DFT results

When a surface Hf atom (bonded to 6 O, and to N of the adsorbate; 1.8 Å below the adsorbate-free surface's top heavy atom; one of 2 alike) beside the adsorbed product of the step O-Hf(NMe2)3* + O → O-Hf(NMe2)2(NMeCH2)* + OH (earlier: Hf(NMe2)4 binds at O-H and loses NMe2 as HNMe2) on hydroxylated (-111) surface of monoclinic HfO2 with 2.3 terminal and 2.3 bridging OH groups per nm² (θ = 0.76 nm⁻²) is calculated with HSE06 ΔSCF on r²SCAN+rVV10 geometries (remark: its lab check passed, but had no case like this; its calibration, in a metal, may not carry over; the product may have lower forms; less sure for a transition metal in a compound), the Hf 4f7/2 BE (vs. E_vac of the adsorbate-free surface, one-point calibration to experiment) is 21.28 eV.